Computed values

single Ir atom on free-standing ML 1H-WS2 with a pair of nearest-neighbour vacant S columns / r2SCAN+rVV10 (remark: not checked against measurements; leaving the opening costs more) / energy barrier for passing through the monolayer from the landing site 1.12 eV
clean Cu(111), reaction Hf(MeCp)2Me(OMe) → Hf(MeCp)2(OMe)* + Me* (Hf(MeCp)2Me(OMe) = methoxo(methyl)bis(methylcyclopentadienyl)hafnium) at a full inhibitor layer of acetic acid (bound by AcOH → C2H3O2* + ½ H2; 6.7 per nm²), less one molecule per cell,, 1.48 nm² of surface per supercell / optB88-vdW//r2SCAN+rVV10 (remark: not checked against measurements; an unconfirmed saddle; the inhibitors move aside, over an unknown barrier) / transition-state energy referenced to the reactants at infinite separation 0.67 eV / surface reaction barrier starting from the adsorbed state 1.57 eV / transition-state destabilization by the inhibitor (positive if raised), inhibited minus uninhibited surface at their respective best sites 1.08 eV
alpha-quartz SiO2 in P3221, interstitial Cu, charge +2, spin 1/2, about C1 symmetry, nucleus: Cu with 4 O at 1.89 to 2.26 Å, part of the defect and with the most spin / DFT-HSE06 (remark: not checked against measurements) / CQ(⁶³Cu) -81.9 MHz / EFG asymmetry (Vxx − Vyy)/Vzz 0.55
Al(C2H5)3 adsorbed on the Cl-precovered Al-terminated θ-CuAl2(001) surface (8.2 Cl atoms/nm²), slab area 1.46 × 10⁻¹⁴ cm² per cell / rev-vdW-DF2 (remark: the surface itself rearranges) / intra-adsorbate Al–C bond length 1.99 Å / maximum C–C bond distance in the adsorbate 1.54 Å
an N vacancy near the interface of Si3N4 on the polar faces of GaN, 3.4 Å into the amorphous Si3N4 from interface 1, the Ga face, (0001), of GaN against Si3N4, at a site bonded to 3 Si, Fermi level at the VBM of GaN, against N2 molecules / HISS (remark: one site in one model; not checked against measurements) / E_form(q = +1) 2.82 eV / E_form(q = 0) 6.04 eV / E_form(q = -1) 9.72 eV
a-InGaZnO (In:Ga:Zn = 2:2:1), Ga atom (bonded to 4 O at 1.80 to 1.90 Å), defect-free, melt-quenched sample 3 / r2SCAN with semicore states (remark: such values missed their lab check; a learned potential made the glass) / NQCC C_Q for Ga-71 -23.0 MHz
aqueous conversion of [Cd(C2H3O2)(H2O)6]⁺ (pentagonal bipyramidal, singlet, ligand bound by 1 carboxyl O) to [Cd(C2H3O2)(H2O)5]⁺ (octahedral, singlet, ligand bound by 1 carboxyl O), balanced by liquid water; ligand, in any protonation state: acetate / PBE0-D3(BJ)/SMD//B3LYP-D4 with no outer waters (remark: not checked against measurements) / standard free energy change ΔG° at 25 °C -16.1 kJ mol⁻¹
clean CoSi2(111) with the surface stacking sequence Si/Co/Si, N atom (bonded to 2 C and Zr, and to Si of the surface; one of 3 alike) of intact adsorbed Zr(NEtMe)4, surface coverage 0.91 nm⁻² / PBEsol ΔSCF on r2SCAN+rVV10 geometries (remark: not checked against measurements) / core-level N 1s binding-energy shift (relative to N bonded to 2 C and Zr in gaseous Zr(NEtMe)4, after adding the adsorbate-free surface's work function) 1.34 eV
isolated slab with 8 metal-atom layers built from bulk ferroelectric Pca21 ZrO2 in the (101) orientation, polar c axis, 1 O replaced by 2 Cl apiece on each surface per 37 Å² cell, faces labeled by the as-cut polarization / one-shot HSE06 on r2SCAN+rVV10 orbitals and geometries (remark: not checked against measurements; the film left that phase as it relaxed, and what it became depends on the search) / excess energy normalised to surface area, averaged over both sides, taking the crystal and free HCl and H2O at 0 K as zero 0.449 J m⁻² / energy with respect to the bulk monoclinic (P21/c) phase and isolated HCl and H2O molecules at 0 K 192.2 meV per cation / reaction energy relative to the bare film per O replaced by 2 Cl, consuming HCl and releasing H2O (negative if favorable) -3.082 eV
pristine TiN (100) facet, surface Ti atom (bonded to 5 N, and to O of the adsorbate; 0.1 Å below the adsorbate-free surface's top heavy atom) beside intact adsorbed EtCOOH, surface coverage 0.86 nm⁻² / RPBE ΔSCF on r2SCAN+rVV10 geometries (remark: its lab check passed, but had no case like this; at best metastable, as a reacted form is lower) / ΔBE(Ti 2p3/2) vs. the substrate peak 0.15 eV
the reaction AlH(CH3)2F* + TaF4* → Ta(CH3)F4* + AlH(CH3)F* on Al-terminated Al3Ta(110) / optB88-vdW//rev-vdW-DF2 (remark: the same calculation in rev-vdW-DF2 missed its lab check) / activation barrier with respect to the separately adsorbed reactants 1.49 eV
AlN(10-10) with all outermost Al and N atoms singly capped by F and H respectively, etch step *NH + HBr(g) → Br (on 1 Al) + *NH-H (HBr splitting its H-Br bond), simulation box with 0.93 nm² in-plane area / rev-vdW-DF2//r2SCAN+rVV10 (remark: not checked against measurements) / E_act (adsorbed reactants → TS) 2.23 eV / ΔE‡ measured from the separated reactants 1.85 eV / Ea,rev 0.15 eV / effective barrier (largest energy rise from an earlier to a later state along the pathway) 2.23 eV